Computed values

monoclinic HfO2 [P21/c, No. 14], v_Hf-v_O complex, 3-fold Hf-coordinated O site, mean distance 2.08 Å, total magnetic moment 2 μB for q = +2 and 1 μB for q = +1; HSE06 + one-dimensional multiphonon theory (remark: the host also self-traps holes; from an extrapolated curve; such values missed their lab check badly, and real capture can be far faster); hole capture cross-section σ_p at 300 K via direct multiphonon emission, defect charge q = +1 before capture 3e-18 cm²; hole capture cross-section σ_p at 150 K via direct multiphonon emission, defect charge q = +1 before capture 2e-19 cm²; hole capture cross-section σ_p at 450 K via direct multiphonon emission, defect charge q = +1 before capture 1.1e-17 cm²; hole trapping coefficient at 300 K via direct multiphonon emission, trap charge state +1 prior to capture 2e-11 cm³/s; E_a of the hole-capture cross-section σ_p(T) around 300 K (initial charge state q = +1) 0.09 eV